DFT results

1. HfIr2In (space group No. 139): DFT-PBEsol electronic density of states near the Fermi level (within about 0.4 eV) 0.227 states/eV per atom
2. Mg6PtAg2 (space group No. 164): DFT-HSE06 calculated E_gap 0.0 eV
3. MgSn2O3 (space group No. 59), neutral oxygen vacancy (2-fold site), 24 atoms/cell: DFT (LDA) total magnetic moment per cell 0.000 μ_B, highest spin moment of any atom 0.000 μ_B
4. HgZn2Te3(010) surface (space group No. 9), thickness t = 19.8 Å: PBEsol+D3(BJ) electron affinity (EA) 4.1 eV
5. RhCo3Al4 (space group No. 123), substitutional nickel on the rhodium site, substituted fraction x = 1/4: BEEF-vdW electronic density of states near the Fermi level (within about 0.4 eV) 0.467 states/eV per atom, electron spin polarization in an energy window around EF 14.59 %, total magnetic moment per cell 1.955 μ_B, highest spin moment of any atom 0.392 μ_B
6. Pb3Sn2Se5(001) surface (space group No. 71), thickness t = 10.7 Å: GAM (remark: doubtful: it includes the strain energy of another functional's geometry) surface energy 0.3 J m⁻²
7. HgGa2Po4 (space group No. 121): DFT-r2SCAN enthalpy of formation -0.2 eV per atom
8. CrIr (space group P-6m2), (11-20) surface, 4.0 Å film: DFT-r2SCAN (remark: doubtful: the cells may be in different spin or electronic states, so their differences needn't come from the stated change) electronic density of states near the Fermi level (within about 0.2 eV) 0.920 states/eV per atom
9. Ti3In2, (10-11) film, about 8 Å thick ({411} on the underlying cubic axes): DFT (LDA) net spin moment 0.2 Bohr magnetons per atom
10. MgBe2P2(11-20) surface (space group No. 164), thickness t = 10.9 Å: DFT-r2SCAN ionisation energy 4.9 eV
11. Fe2AlSi (space group Pm-3m), neutral Fe vacancy, 32-atom cell, from the pure elements: DFT-r2SCAN energy of formation 0.5 eV
12. TeSe2 (space group No. 166), nanosheet, 2-layer slab: MGGAC calculated minimum vertical band gap 1.233 eV